DFT results

Within DFT (PBE), MoZr2N3 in No. 164 (in the unit cell of Ti2MoN3) is found to have a DOS within ~0.2 eV of EF of 0.369 states/eV per atom.